We ran DFT-r2SCAN on MgSi(013) surface in No. 11 and found that its work function is 4.2 eV. We ran DFT-r2SCAN on LaSc2Si4(112) surface in No. 71 and found that its work function is 3.9 eV. We ran DFT-r2SCAN on the (201) surface of U2Ru2Sn in P4/mbm and found that its work function is 3.6 eV. We ran DFT-r2SCAN on HfCrSi(013) surface in No. 62 and found that its work function is 4.1 eV. When Y2Zr3Ge4(101) surface in No. 62 is calculated with r2SCAN+rVV10, the work function is 3.7 eV. When FeAl3(111) surface in No. 136 (no spin) is calculated with DFT-r2SCAN, the work function is 4.2 eV. When the (100) surface of Sc2Zr3Ge4 in P21/c is calculated with DFT-r2SCAN, the work function is 4.8 eV. We ran DFT-PBEsol on ScZr2Sb(210) surface in No. 131 and found that its work function is 3.7 eV. When MgGaAl(001) surface in No. 141 is calculated with DFT-r2SCAN, the work function is 3.6 eV. We ran r2SCAN+rVV10 on Hf3O(10-10) surface in No. 167 and found that its work function is 3.3 eV. When La2MgAl3(02-21) surface in No. 166 is calculated with r2SCAN+rVV10, the work function is 3.2 eV. When Sc5N4(10-17) surface in No. 166 is calculated with DFT-r2SCAN, the work function is 2.8 eV. We ran r2SCAN+rVV10 on Sc3Cu2Ga(10-18) surface in No. 164 and found that its work function is 3.6 eV. We ran DFT-r2SCAN on BaMg10Al2(110) surface in No. 69 and found that its work function is 3.5 eV. When the (100) surface of PbLaO in P4/nmm is calculated with DFT-r2SCAN, the work function is 2.6 eV. We ran DFT-r2SCAN on Hf3Zr2Si4(210) surface in No. 92 and found that its work function is 3.8 eV. When the (111) surface of YZrRu2 in P4/mmm is calculated with r2SCAN+rVV10, the work function is 3.6 eV. We ran DFT-r2SCAN on NaPt2Ga4(101) surface in No. 62 and found that its work function is 3.5 eV. When Hf6CN2(100) surface in No. 12 is calculated with DFT-r2SCAN, the work function is 3.5 eV. When TiVMo2(210) surface in No. 225 is calculated with DFT-r2SCAN, the work function is 4.0 eV. When the (101) surface of VMo in Cmmm is calculated with DFT-r2SCAN, the work function is 4.0 eV. We ran DFT-r2SCAN on Co2FeGa(110) surface in No. 225 and found that its work function is 4.7 eV. When Y3SiS2(105) surface in No. 71 is calculated with r2SCAN+rVV10, the work function is 2.9 eV. When the (102) surface of Ca5Ge3 in I4/mcm is calculated with DFT-r2SCAN, the work function is 3.0 eV. We ran r2SCAN+rVV10 on L21 Ru2TaGa(331) surface and found that its work function is 4.5 eV. When the (12-35) surface of Au2Cd3 in R-3m is calculated with DFT-r2SCAN, the work function is 4.2 eV. We ran DFT-r2SCAN on Zr3Ge(111) surface in No. 86 and found that its work function is 3.8 eV. When TaReC(110) surface in No. 129 is calculated with DFT-r2SCAN, the work function is 4.3 eV. We ran DFT-r2SCAN on YMgSn2(301) surface in No. 121 and found that its work function is 3.9 eV. We ran DFT-r2SCAN on LuNiGa2(112) surface in No. 63 (no spin) and found that its work function is 4.1 eV. When BaSi2(112) surface in No. 141 is calculated with DFT-r2SCAN, the work function is 3.1 eV. When Ti3GeC(010) surface in No. 63 is calculated with DFT-r2SCAN, the work function is 4.8 eV.